DFT results

HSE12s predicts that Mg₂Cd₄ZnSe₇ in R3m has a calculated min. direct gap of 1.980 eV. GGA-PBEsol gives RbScGeCl₆ in P312 (-1.5% isotropic strain within the (101̄0) plane) a calculated min. direct gap of 3.114 eV. HISS predicts that Be₂SnSiAs₄ in I4̄ (-0.8% isotropic strain within the (110) plane) has a calculated min. direct gap of 1.827 eV, a total energy per atom referenced to zero strain of 1.536 meV/atom and an average in-plane normal stress (+ tensile, − compressive) of -1.539 GPa. r²SCAN predicts that LiZrRuAs in F4̄3m (using the LiZrRuSb cell parameters) has a calculated min. direct gap of 0.689 eV. DD-RSH-CAM predicts that Na5PS in P4/mmm has a calculated min. direct gap of 1.694 eV. GGA-PBEsol gives Li₆YLuP₄ in C2/m (using the Li₆YLuAs₄ cell parameters) a calculated min. direct gap of 0.263 eV. WC predicts that K₂ScInO₄ in P2/m has a calculated min. direct gap of 3.078 eV. In the lab, unstrained ZnS (2H, P63mc) shows a band gap of 3.91 eV (2 K, gap at Gamma). M05-2X predicts that wurtzite ZnS in P63mc (-3% uniaxial strain along [1-100]) has a calculated min. direct gap of 5.734 eV. GW (G0W0@HSE06) gives Sr₂ScSbO₆ in C2/m a calculated min. direct gap of 6.832 eV. sX-LDA gives BaSr₃Mg₂P₄ in Cm a calculated min. direct gap of 1.543 eV. LC-ωPBE gives GaBNAs in P-6m2 (-2% biaxial strain in the (0001) plane) a calculated min. direct gap of 4.257 eV. GGA-PBEsol predicts that ScInAlN₃ in P3m1 (+1% isotropic strain within the (0001) plane) has a calculated min. direct gap of 2.307 eV.